| Formula | Space group | Method | Density [g/cm^3] | Decomposition energy ΔE_d (compound minus competing phases) [meV atom⁻¹] | Cohesive energy [eV atom⁻¹] | Density of states at the Fermi energy [per eV per atom] |
|---|---|---|---|---|---|---|
| Rb2Au3Tl intermetallic | Pmma | r²SCAN | 9.00 | -33 | 2.64 | 0.09 |